DFT results

- wurtzite gallium(III) nitride, O interstitial (O_{i}), overall spin moment 1 μB when the defect charge is -1, 0 μB when it is -2, metastable arrangement when it is -1: HSE06 (remark: one charge is never the lowest (negative U); the carrier changes its orbital on the way; from an extrapolated curve; such barriers missed their lab check, and real ones can be far lower) classical hole capture barrier at charge -2 from the configuration coordinate diagram 0.36 eV
- m-hafnium dioxide, substitutional Pb on the Hf site (Pb_{Hf}), N↑ − N↓ equivalent to 0 μB at q = 0 and 1 μB at q = -1: r2SCAN (remark: one charge is never the lowest (negative U); the host also self-traps holes; such barriers missed their lab check, and real ones can be far lower) classical hole capture barrier at charge -1 from the configuration coordinate diagram 0.69 eV, Marcus activation energy for hole capture by the defect in charge state -1 0.53 eV
- beta-trisilicon tetranitride, Rh interstitial (Rh_{i}), N↑ − N↓ equivalent to 1 μB at q = 0 and 0 μB at q = -1: HISS (remark: the carrier changes its orbital on the way; such barriers missed their lab check, and real ones can be far lower) classical electron capture barrier at charge 0 from the configuration coordinate diagram 0.12 eV, Marcus electron-capture barrier, q = 0 0.09 eV
- elemental silicon-I, Mo interstitial (Mo_{i}), N↑ − N↓ equivalent to 1 μB at q = +1 and 0 μB at q = 0: DD-r2SCAN (remark: from an extrapolated curve; such barriers missed their lab check, and real ones can be far lower) classical hole capture barrier at charge 0 from the configuration coordinate diagram 0.14 eV